DFT results

## IrSn4 in Ccce, no. 68, (010) slab, 17.2 Å slab
HSE06 results
remark: doubtful: it includes the strain energy of another functional's geometry
surface energy: 0.70 J/m2

## AuHgS in C2/m, no. 12, (001) slab, 19.4 Å slab
PET-OMAD-S (machine-learned potential) results
surface energy: 0.59 J/m2

## B8 baria, (11-20) slab, 7.5 Å slab
SCAN+rVV10 results
remark: doubtful: it includes the strain energy of another functional's geometry
surface energy: 0.71 J/m2

## wurtzite-derived Mg2SbN3, (100) slab, 15.4 Å slab
PBEsol+D3(BJ) results
remark: doubtful: it includes the strain energy of another functional's geometry
surface energy: 1.72 J/m2

## TaNb4Ga3 in I4/mcm, no. 140, (101) slab, 4.5 Å slab
HSE06 results
remark: doubtful: it includes the strain energy of another functional's geometry
surface energy: 2.19 J/m2

## Tl2MnSnCl6 in R-3, (11-20) surface, 11.1 Å film
MACE-MPA-0 (machine-learned potential) results
remark: not the ground state
surface energy: 0.07 J/m2

## ScPdAu4 in C2/m, no. 12, (010) slab, 4.3 Å slab
PET-OMAD-S (machine-learned potential) results
surface energy: 1.36 J/m2

## La2AgP2O in C2/m, no. 12, (110) slab, 8.0 Å slab
r2SCAN results
surface energy: 1.11 J/m2

## Y3Sc2InN6 in Cmmm, no. 65, (010) slab, 21.3 Å slab
SevenNet-0 (machine-learned potential) results
surface energy: 1.00 J/m2

## Sc2TiRu3Si3 in Amm2, (010) surface, 11.6 Å film
rev-vdW-DF2 results
remark: doubtful: it includes the strain energy of another functional's geometry
surface energy: 2.41 J/m2

## NbCrSi in P-62m, (10-10) surface, 17.1 Å film
PBEsol results
surface energy: 3.12 J/m2

## SrCu2Se2 in P-3m1, no. 164, (10-11) slab, 9.5 Å slab
WC results
remark: doubtful: it includes the strain energy of another functional's geometry
surface energy: 0.24 J/m2

## Pt4NiCu5 in C2/m, no. 12, (110) slab, 10.9 Å slab
optPBE-vdW results
remark: doubtful: it includes the strain energy of another functional's geometry
surface energy: 1.92 J/m2

## SrAg2Te2 in P-3m1, no. 164, (10-11) slab, 3.5 Å slab
N12 results
remark: doubtful: it includes the strain energy of another functional's geometry
surface energy: 0.21 J/m2

## Ta6WMo5 in Immm, no. 71, (001) slab, 6.8 Å slab
EAM (force field) results
surface energy: 2.11 J/m2

## LaYGe3 in Cmcm, no. 63, (001) slab, 4.0 Å slab
HSE06 results
remark: doubtful: it includes the strain energy of another functional's geometry
surface energy: 0.96 J/m2

## silver thioaluminate in Pna21, no. 33, (100) slab, 9.9 Å slab
HSE06 results
surface energy: 0.49 J/m2

## InGaSb2 in Pmc21, no. 26, (110) slab, 3.9 Å slab
HSE06 results
remark: doubtful: it includes the strain energy of another functional's geometry
surface energy: 0.34 J/m2

## Ti4Al3 in P63/m, no. 176, (0001) slab, 6.7 Å slab
SG4 results
remark: doubtful: it includes the strain energy of another functional's geometry
surface energy: 2.00 J/m2

## Fe4Pt in I4/m, (110) surface, 13.8 Å film
EAM (force field) results
surface energy: 2.13 J/m2

## CaMnFeGe2 in I-4m2, no. 119, (100) slab, 3.9 Å slab
r2SCAN+SOC results
remark: doubtful: it includes the strain energy of another functional's geometry
surface energy: 1.26 J/m2

## Rb3TaSe2Po2 in Fmm2, no. 42, (110) slab, 8.5 Å slab
HSE06 results
surface energy: 0.14 J/m2

## NiWP2 in P63/mmc, no. 194, (10-10) slab, 8.6 Å slab
PET-OMat-S (machine-learned potential) results
surface energy: 1.50 J/m2

## VAlF5 in Immm, no. 71, (001) slab, 11.3 Å slab
PBEsol results
surface energy: 0.98 J/m2